Relaxed structures from a DFT study of Au on Si's site next to interstitial Li in Si (Fd-3m)

They can include metastable forms, forms that only their symmetry keeps from distorting, and reference structures, such as a clean host or a free molecule. Many lattices were held, and may come from another functional. Learned potentials proposed many of the starting structures, and made any amorphous part.

A supercell with the defect (1 Au, 1 Li and 215 Si atoms, charge -2), relaxed in r2SCAN:
217
Lattice="16.3327 0 0 0 0 16.3327 0 -16.3327 0" pbc="T T T"
Si 0.691 -15.664 0.698
Si 6.129 -15.653 0.679
Si 11.574 -15.659 0.652
Si 3.407 -12.931 0.684
Si 8.851 -12.936 0.676
Si 14.279 -12.92 0.698
Si 0.68 -10.204 0.684
Si 6.127 -10.21 0.68
Si 11.568 -10.21 0.679
Si 3.401 -7.483 0.68
Si 8.849 -7.485 0.678
Si 14.29 -7.481 0.679
Si 0.674 -4.759 0.676
Si 6.125 -4.762 0.678
Si 11.579 -4.787 0.704
Si 3.4 -2.042 0.679
Si 8.823 -2.032 0.704
Si 14.284 -2.036 0.652
Si 4.768 -14.292 2.041
Si 10.22 -14.303 2.027
Si 15.654 -14.289 2.04
Si 2.041 -11.569 2.041
Si 7.49 -11.573 2.037
Si 4.765 -8.846 2.04
Si 10.208 -8.847 2.04
Si 15.651 -8.842 2.041
Si 2.038 -6.121 2.037
Si 7.488 -6.122 2.039
Si 4.763 -3.402 2.04
Si 10.206 -3.404 2.037
Si 15.641 -3.39 2.027
Si 12.93 -0.68 2.027
Si 12.932 -11.555 2.053
Si 12.925 -6.143 2.059
Si 2.055 -0.678 2.054
Si 7.468 -0.686 2.059
Si 3.41 -15.653 3.409
Si 8.848 -15.653 3.398
Si 14.289 -15.655 3.397
Si 0.679 -12.931 3.403
Si 6.127 -12.93 3.401
Si 11.567 -12.932 3.399
Si 3.403 -10.208 3.402
Si 8.847 -10.21 3.4
Si 14.291 -10.201 3.409
Si 0.68 -7.484 3.401
Si 6.126 -7.484 3.401
Si 11.569 -7.495 3.412
Si 3.401 -4.764 3.4
Si 8.849 -4.762 3.402
Si 14.291 -4.762 3.398
Si 0.678 -2.043 3.399
Si 6.116 -2.042 3.412
Si 11.57 -2.041 3.396
Si 2.041 -14.29 4.764
Si 7.487 -14.292 4.759
Si 12.93 -14.293 4.761
Si 4.764 -11.57 4.763
Si 10.208 -11.57 4.761
Si 15.653 -11.57 4.764
Si 2.041 -8.846 4.763
Si 7.488 -8.846 4.763
Si 12.929 -8.846 4.762
Si 4.765 -6.123 4.763
Si 10.208 -6.123 4.764
Si 15.651 -6.124 4.759
Si 2.041 -3.403 4.76
Si 7.488 -3.403 4.764
Si 12.929 -3.401 4.762
Si 4.765 -0.682 4.763
Si 10.21 -0.682 4.761
Si 15.65 -0.681 4.761
Si 0.678 -15.653 6.124
Si 6.118 -15.653 6.118
Si 11.57 -15.654 6.128
Si 3.402 -12.931 6.126
Si 8.844 -12.93 6.121
Si 14.29 -12.932 6.124
Si 0.679 -10.209 6.126
Si 6.125 -10.208 6.125
Si 11.567 -10.196 6.113
Si 3.403 -7.486 6.125
Si 8.847 -7.483 6.126
Si 14.291 -7.493 6.117
Si 0.68 -4.767 6.12
Si 6.127 -4.764 6.126
Si 11.568 -4.762 6.127
Si 3.415 -2.044 6.113
Si 8.849 -2.043 6.127
Si 14.29 -2.041 6.128
Si 4.764 -14.29 7.486
Si 10.196 -14.295 7.481
Si 15.646 -14.297 7.494
Si 2.04 -11.57 7.487
Si 7.486 -11.569 7.486
Si 12.931 -11.545 7.461
Si 4.764 -8.846 7.486
Si 10.208 -8.844 7.487
Si 15.653 -8.847 7.486
Si 2.042 -6.125 7.486
Si 7.49 -6.121 7.49
Si 12.932 -6.137 7.472
Si 4.767 -3.403 7.487
Si 10.217 -3.394 7.496
Si 15.649 -3.415 7.481
Si 2.066 -0.68 7.461
Si 7.474 -0.678 7.472
Si 12.924 -0.687 7.495
Si 3.403 -15.653 8.849
Si 8.83 -15.664 8.837
Si 0.677 -12.933 8.85
Si 6.125 -12.931 8.848
Si 11.548 -12.881 8.798
Si 3.402 -10.209 8.848
Si 8.844 -10.204 8.847
Si 14.29 -10.208 8.849
Si 0.679 -7.486 8.848
Si 6.127 -7.484 8.847
Si 11.567 -7.482 8.849
Si 3.407 -4.767 8.847
Si 14.28 -4.781 8.836
Si 0.73 -2.063 8.798
Si 6.129 -2.043 8.849
Si 14.285 -15.658 8.858
Si 8.852 -4.759 8.853
Si 11.571 -2.04 8.874
Si 2.033 -14.297 10.214
Si 7.488 -14.289 10.206
Si 12.837 -14.252 10.168
Si 4.764 -11.57 10.207
Si 10.196 -11.564 10.211
Si 15.646 -11.577 10.214
Si 2.041 -8.847 10.207
Si 7.487 -8.843 10.209
Si 12.929 -8.844 10.21
Si 4.768 -6.124 10.209
Si 10.22 -6.11 10.22
Si 15.654 -6.123 10.206
Si 2.047 -3.415 10.211
Si 7.5 -3.39 10.219
Si 12.97 -3.402 10.205
Si 15.692 -0.774 10.168
Si 4.766 -0.681 10.21
Si 10.21 -0.64 10.206
Si 0.67 -15.658 11.575
Si 6.131 -15.655 11.572
Si 11.561 -15.656 11.574
Li 14.248 -15.697 11.613
Si 3.403 -12.932 11.57
Si 8.83 -12.92 11.581
Si 14.285 -12.941 11.575
Si 0.678 -10.208 11.57
Si 6.118 -10.201 11.57
Si 11.57 -10.211 11.57
Si 3.41 -7.493 11.57
Si 8.848 -7.481 11.57
Si 14.289 -7.48 11.572
Si 0.691 -4.782 11.581
Si 6.129 -4.762 11.57
Si 11.574 -4.735 11.576
Si 14.288 -2.051 11.572
Si 3.4 -2.041 11.57
Si 8.876 -2.036 11.576
Si 4.766 -14.293 12.931
Si 10.209 -14.289 12.89
Si 7.474 -11.555 12.928
Si 12.924 -11.579 12.936
Si 2.066 -11.544 12.929
Si 4.765 -8.846 12.931
Si 10.21 -8.845 12.931
Si 15.65 -8.844 12.931
Si 2.056 -6.137 12.928
Si 7.468 -6.142 12.936
Si 12.93 -6.11 12.93
Si 4.766 -3.401 12.931
Si 15.655 -3.402 12.89
Si 2.032 -0.687 12.936
Si 7.5 -0.68 12.93
Si 15.692 -14.251 13.023
Si 10.193 -3.418 12.97
Au 12.862 -0.751 13
Si 3.4 -15.654 14.29
Si 8.875 -15.659 14.286
Si 14.287 -15.656 14.299
Si 11.571 -12.957 14.289
Si 0.729 -12.881 14.312
Si 6.128 -12.932 14.293
Si 3.414 -10.196 14.293
Si 8.848 -10.21 14.292
Si 14.29 -10.211 14.29
Si 0.678 -7.482 14.293
Si 6.116 -7.495 14.291
Si 11.57 -7.479 14.29
Si 3.4 -4.762 14.292
Si 8.824 -4.787 14.281
Si 14.284 -4.735 14.286
Si 11.515 -2.095 14.345
Si 0.653 -2.04 14.289
Si 6.132 -2.041 14.29
Si 7.5 -14.302 15.64
Si 10.217 -11.579 15.643
Si 15.641 -6.11 15.64
Si 2.032 -3.394 15.643
Si 2.046 -14.295 15.664
Si 12.97 -14.289 15.651
Si 4.767 -11.57 15.652
Si 15.649 -11.564 15.664
Si 2.041 -8.844 15.652
Si 7.488 -8.847 15.652
Si 12.929 -8.845 15.65
Si 4.763 -6.123 15.652
Si 10.206 -6.12 15.654
Si 7.491 -3.404 15.654
Si 12.89 -3.418 15.668
Si 4.766 -0.681 15.65
Si 10.192 -0.72 15.668
Si 15.654 -0.64 15.651
